Simulation summary

Calculations on the gas-phase dissociation TaF5(AsH3) → TaF4(AsH3) + F with PBE0-D3(BJ)//ωB97X-D3(BJ) (remark: not checked against measurements) yield a 0 K bond dissociation energy of 6.03 eV. With CCSD(T)//ωB97X-D3(BJ), we obtain for the gas-phase dissociation Mg(OAc) → Mg + OAc (remark: not checked against measurements) a 0 K bond dissociation energy of 3.71 eV. With r2SCAN-D4//ωB97X-D3(BJ), we obtain for the gas-phase dissociation CHF2Br → CHFBr + F (remark: not checked against measurements) a 0 K bond dissociation energy of 4.90 eV. With B2GP-PLYP-D3(BJ)//ωB97X-D3(BJ), we obtain for the gas-phase dissociation ZnMe(NHtBu) → ZnMe + NHtBu (remark: not checked against measurements) a 0 K bond dissociation energy of 3.38 eV.